gaseous ZrBr4, at 10 Pa with 100 Pa N2 as the bath gas / unimolecular rate theory on CCSD(T)//PBE0-D3(BJ) (remark: the same calculation in ωB97M-V missed its lab check on main-group rates) / decadic logarithm of the maximum total rate coefficient for single-step unimolecular decomposition in s⁻¹ at 100 °C: -39.4 / decadic logarithm of the maximum total rate coefficient for single-step unimolecular decomposition in s⁻¹ at 200 °C: -27.6 / decadic logarithm of the maximum total rate coefficient for single-step unimolecular decomposition in s⁻¹ at 300 °C: -20.1 / decadic logarithm of the maximum total rate coefficient for single-step unimolecular decomposition in s⁻¹ at 400 °C: -15.0